Simulation summary

Within hybrid DFT (HSE06), huntite-type YGa3B4O12 is found to have a calculated direct band gap of 6.614 eV.

Within DFT (PBEsol), B2 W0.5Mo0.5 is found to have a mean atomic volume of 15 Å³ per atom.

Within PBE+D3(BJ), ordered SnS1.5Se0.5 (P3m1) (at 1.5 GPa) is found to have a mean atomic volume of 22 Å³ per atom.

Within GFN1-xTB (tight binding), ordered Ga0.8In0.2As (R3m) is found to have a compression modulus of 58 GPa.